Simulation summary

## B2 FeRh
DFT (r2SCAN) results
maximum on-site magnetic moment: 3.43 Bohr magnetons
μ0M: 1.92 T
magnitude of the spin polarization at the Fermi level: 82 %
energy of the lowest non-ferromagnetic order relative to the ferromagnetic state: 56 meV per magnetic atom
experiment: ordered moment 3.3 μB (CsCl type, for Fe, antiferromagnetic phase, neutron diffraction), saturation moment per atom 1.85 μB (CsCl-type, polycrystal, 52.0 at.% Rh; high-temperature ferromagnetic phase, extrapolated to 0 K, magnetization)

## chalcopyrite MgSnAs2 [I-42d]
DFT (r2SCAN) results
lattice thermal conductivity κa at 300 K from r2SCAN BTE calculations: 13.71 W/mK
lattice thermal conductivity along the b axis at 300 K (BTE, r2SCAN): 13.71 W/mK
lattice thermal conductivity κL in the c direction at 300 K from the phonon BTE with the r2SCAN functional: 14.44 W/mK
thermal-conductivity-weighted median phonon mean free path at 300 K from r2SCAN BTE calculations: 292.4 nm
directionally averaged lattice thermal conductivity κl at 300 K for a monoisotopic composition (Peierls–Boltzmann equation, r2SCAN): 14.23 W/mK
relative weight of four-phonon processes in the scattering of heat-conducting phonons at 300 K (r2SCAN Boltzmann transport): 10.0 %

## Y6CN2 [C2/m], (20-3) facet
DFT (r2SCAN) results
surface energy γ: 1.15 J m⁻²

## zinc chromium fluoride (ZnCrF5) [C2/c], (110) facet
r2SCAN+U results
E_vac − E_VBM: 8.00 eV